Simulation summary

DFT-PBE predicts that Cu(0.072% Sn) with Σ5(310) grain boundaries and 200 nm grain size has an energy of the segregated relative to the unsegregated state of -0.871 eV.